{"compound": "Gd2Ir2Cu", "space_group": "Immm", "method": "DFT-r2SCAN", "formation energy [eV per atom]": -0.66}
{"compound": "Ti2Pd3Pt", "space_group": "Cmmm, #65", "method": "DFT-r2SCAN", "formation energy [eV per atom]": -0.69}
{"compound": "GdYSe2F2", "space_group": "P4mm, #99", "method": "DFT-r2SCAN", "formation energy [eV per atom]": -3.17}
{"compound": "Sc2Mg2Ti", "space_group": "I4/mmm, #139", "method": "DFT-r2SCAN", "formation energy [eV per atom]": -0.02}
{"compound": "NbWCrMn", "space_group": "F-43m", "method": "DFT-r2SCAN", "formation energy [eV per atom]": 0.12}
{"compound": "Pd5Ag", "space_group": "Cmmm, #65", "method": "DFT-r2SCAN", "formation energy [eV per atom]": -0.01}
{"compound": "Th3P4-type U3As4", "method": "DFT-r2SCAN", "formation energy [eV per atom]": -1.08, "measured": "formation enthalpy -720 kJ/mol (298 K)"}
{"compound": "Ca2NiIr3Sb4", "space_group": "P-4m2", "method": "DFT-r2SCAN", "formation energy [eV per atom]": -0.52}